| Formula | Space group | System | Method | Remark | Defect formation energy [eV] |
|---|---|---|---|---|---|
| B2 ZnAu | Pm$\bar{3}$m | neutral gold vacancy (V$_{Au}$), supercell of 32 atoms, under gold-rich conditions | SevenNet-0 (machine-learned potential) | - | 0.27 |
| Ti$_4$ZnSnN$_2$ | P$\bar{6}$m2 | neutral native titanium interstitial (Ti$_{i}$), 32-atom simulation cell, with respect to the elemental phases | rev-vdW-DF2 | doubtful: it includes the strain energy of another functional's geometry | 1.86 |
| CsRbGa2S4 | C2 | neutral Rb-on-Cs antisite, 32-atom cell, from the pure elements | DFT-PBE | - | 0.13 |
| ordered Hf$_{0.5}$Zr$_{0.5}$Se$_2$ | P$\bar{3}$m1 | neutral native zirconium interstitial (Zr$_{i}$), 24-atom simulation cell, with respect to the elemental phases | PET-OMat-S (machine-learned potential) | doubtful: it includes the strain energy of another functional's geometry | -1.24 |
| Si$_7$C | Amm2 | neutral silicon vacancy (V$_{Si}$) (site 2 of 5), supercell of 32 atoms, under silicon-rich conditions | PW91 | doubtful: it includes the strain energy of another functional's geometry | 1.08 |
| Mo2 Te8 Ti1 W1 | P3m1, No. 156 | neutral vacant tellurium site (Va_Te) (site 8 of 8), pure-element reservoirs, 36-atom supercell | PET-OMAD-S (machine-learned potential) | doubtful: it includes the strain energy of another functional's geometry | 2.36 |
| ordered Sc$_{0.75}$Al$_{0.25}$N | R$\bar{3}$m | neutral scandium vacancy (V$_{Sc}$) (site 1 of 2), 32-atom simulation cell, with respect to the elemental phases | DFT-PBEsol | - | 9.55 |
| Cd$_2$Zn$_2$S$_3$Se | P3m1 | neutral cadmium vacancy (V$_{Cd}$) (site 2 of 2), 32-atom simulation cell, with respect to the elemental phases | DFT-PBEsol | - | 3.62 |
| Hg$_2$Sb$_2$Te$_5$ | P$\bar{3}$m1 | neutral fluorine at an interstitial site (F$_{i}$), 36-atom simulation cell, with respect to the elemental phases | DFT (LDA) | doubtful: it includes the strain energy of another functional's geometry | -1.72 |
| NbW$_2$Mo$_2$C$_5$ | P3m1 | neutral antisite tungsten on the niobium sublattice (W$_{Nb}$), 40-atom simulation cell, with respect to the elemental phases | DFT (r2SCAN) | - | 0.10 |
| TaMo2N3 | Pmm2 | neutral N vacancy (site 3 of 4), 24-atom cell, from the pure elements | PET-OMAD-S (machine-learned potential) | - | 1.83 |
| Sn$_2$PtSSe$_5$ | P3m1 | neutral antisite sulfur on the tin sublattice (S$_{Sn}$) (site 2 of 2), 36-atom simulation cell, with respect to the elemental phases | PET-OMat-S (machine-learned potential) | doubtful: it includes the strain energy of another functional's geometry | 2.21 |
| CdMnSe$_2$ | C2/m | neutral antisite manganese on the cadmium sublattice (Mn$_{Cd}$), 32-atom simulation cell, with respect to the elemental phases | PET-OMat-S (machine-learned potential) | doubtful | 0.33 |
| stannite Cu$_2$CoSnS$_4$ | - | neutral antisite cobalt on the copper sublattice (Co$_{Cu}$), 32-atom simulation cell, with respect to the elemental phases | MACE-MPA-0 (machine-learned potential) | - | 0.39 |
| Cu2ZnGeTe4 | I-4 | neutral Ar interstitial, under +0.8% of biaxial strain in the (001) plane, 40-atom cell, from the pure elements | DFT-PBEsol | doubtful | 2.99 |
| SrMg$_2$ | P6$_3$/mmc | neutral strontium vacancy (V$_{Sr}$), supercell of 36 atoms, under magnesium-rich conditions | DFT (r2SCAN) | - | 1.29 |
| CoNi3Si8 | P4/mmm | neutral Ni vacancy (site 1 of 2), 48-atom cell, from the pure elements | DFT-PBE | doubtful: it includes the strain energy of another functional's geometry | 2.05 |
| ScGeSbTe$_4$ | - | neutral antisite tellurium on the scandium sublattice (Te$_{Sc}$) in a sheet, 28-atom simulation cell, with respect to the elemental phases | DFT-PBEsol | doubtful | 2.67 |
| TiAl$_2$ | Cmmm | neutral aluminum vacancy (V$_{Al}$) (site 1 of 3), supercell of 36 atoms, under aluminum-rich conditions | MACE-MPA-0 (machine-learned potential) | - | 1.60 |
| HfTiSe4 | P-3m1 | neutral Ti vacancy, 24-atom cell, from the pure elements | DFT-PBE | doubtful: it includes the strain energy of another functional's geometry | 5.59 |
| YHfZr$_2$ | P3m1 | neutral zirconium vacancy (V$_{Zr}$) (site 2 of 6), 48-atom simulation cell, with respect to the elemental phases | PET-OMat-S (machine-learned potential) | - | 2.29 |
| TiNi$_5$ | F$\bar{4}$3m | neutral titanium vacancy (V$_{Ti}$), supercell of 24 atoms, under nickel-rich conditions | DFT (r2SCAN) | - | 3.93 |
| luzonite-type In$_{0.75}$Ga$_{0.25}$As | P$\bar{4}$3m | neutral arsenic vacancy (V$_{As}$), 32-atom simulation cell, with respect to the elemental phases | DFT-PBE | doubtful: it includes the strain energy of another functional's geometry | 1.80 |
| MoGaAs | Fmm2 | neutral antisite molybdenum on the arsenic sublattice (Mo$_{As}$), 27-atom supercell at +0.8% equibiaxial strain parallel to (110), pure elements as reservoirs | DFT-PBEsol | - | 2.48 |
| hP12-WB$_2$ | P6$_3$/mmc | neutral tungsten vacancy (V$_{W}$), supercell of 48 atoms, under boron-rich conditions | DFT (r2SCAN) | doubtful | 0.95 |
| Al3Sn | I4/mmm | neutral Sn vacancy, 32-atom cell, Al-rich | LAK | doubtful: it includes the strain energy of another functional's geometry | 0.49 |
| B1 InN | - | neutral indium vacancy (V$_{In}$), supercell of 32 atoms, under indium-rich conditions | PBE+D4 | doubtful: it includes the strain energy of another functional's geometry | 4.02 |
| Mg$_4$CdZnO$_6$ | P$\bar{3}$m1 | neutral antisite cadmium on the magnesium sublattice (Cd$_{Mg}$) (site 2 of 2), 48-atom simulation cell, with respect to the elemental phases | DFT-PBEsol | - | 4.12 |
| Li$_2$Mo$_6$P$_3$Cl$_3$ | Pm | neutral molybdenum vacancy (V$_{Mo}$) (site 2 of 6), 28-atom simulation cell, with respect to the elemental phases | DFT-PBEsol | doubtful: it includes the strain energy of another functional's geometry | 1.06 |
| InAlO$_3$ | R32 | neutral indium vacancy (V$_{In}$), 40-atom simulation cell, with respect to the elemental phases | SevenNet-0 (machine-learned potential) | - | 6.57 |
| K$_6$Si$_2$O$_7$ | P2$_1$/c | neutral oxygen vacancy (V$_{O}$) (site 2 of 4), 30-atom simulation cell, with respect to the elemental phases | DFT-PBEsol | doubtful: it includes the strain energy of another functional's geometry | 5.87 |
| TiVS4 | P-3m1 | neutral V vacancy, under -2.4% of biaxial strain in the (0001) plane, 24-atom cell, from the pure elements | PBE+D3(BJ) | - | 4.97 |